First-principles data

Ruddlesden–Popper K₂SrTa₂O₇ | HLE17 (remark: doubtful) | reciprocal of the direction-averaged inverse hole effective mass: 2.510 m0
Ga₂SiSe (I4̄2d, No. 122) | r2SCAN+D3(BJ) | reciprocal of the direction-averaged inverse hole effective mass: 0.203 m0 | optical transition energy (median): 3.922 eV
bismuth oxyiodide (BiOI), freestanding sheet, ε_biax = +2.25% in plane | WC | reciprocal of the direction-averaged inverse hole effective mass: 0.540 m0
C₄H₆N₂S₂Sn (Pmmn, No. 59), under 4 GPa | r2SCAN+rVV10+SOC | reciprocal of the direction-averaged inverse hole effective mass: 2.047 m0
C₁₀H₈As₃O₆V (C2, No. 5) | HSE06+D3(BJ) (remark: doubtful) | reciprocal of the direction-averaged inverse hole effective mass: 4.209 m0
Rb₄BeAsP (R3m, No. 160), at the lattice parameters of Cs₄BeAsP | mTASK | reciprocal of the direction-averaged inverse hole effective mass: 3.469 m0
copper(I) dicyanamide (CuC₂N₃) (Cmcm, No. 63), uniaxial strain ε = +1% along [001] | rev-vdW-DF2 (remark: doubtful) | reciprocal of the direction-averaged inverse hole effective mass: 1.125 m0
cobalt niobate (CoNb₂O₆) (C2/m, No. 12) | LDA+U (remark: doubtful) | reciprocal of the direction-averaged inverse hole effective mass: 3.290 m0